First-principles data

ScCu2In (P63/mmc) | r²SCAN | mean ε2 over 800–2500 nm (interband only, no Drude term): 23
Ba₂Mg₄Ge₃Bi (P4̄m2) | r²SCAN | mean ε2 over 800–2500 nm (interband only, no Drude term): 5.2
Ca₂Cu₄SnAs₃ (P4̄m2) | r²SCAN | mean ε2 over 800–2500 nm (interband only, no Drude term): 20
Sr4InSnN2 (Amm2) | r²SCAN+rVV10 | mean ε2 over 800–2500 nm (interband only, no Drude term): 11
Mg₂PtGa (P6₃/mmc) | r²SCAN | mean ε2 over 800–2500 nm (interband only, no Drude term): 14
PdSb₄ (P2₁/c) | r²SCAN+rVV10 | mean ε2 over 800–2500 nm (interband only, no Drude term): 31
Mo₈P₅ (Pm) | r²SCAN | mean ε2 over 800–2500 nm (interband only, no Drude term): 50
SrY5Zn6 (Cmmm) | r²SCAN | mean ε2 over 800–2500 nm (interband only, no Drude term): 21
Co₂AlSi (P4/mmm) | r²SCAN | mean ε2 over 800–2500 nm (interband only, no Drude term): 7.0
CaPt₅Si₃ (Cmcm) | r²SCAN | mean ε2 over 800–2500 nm (interband only, no Drude term): 29
HfTa₂Mo (P4/mmm) | r²SCAN | mean ε2 over 800–2500 nm (interband only, no Drude term): 29
NbRh₃Zn₂ (Cmmm) | r²SCAN | mean ε2 over 800–2500 nm (interband only, no Drude term): 33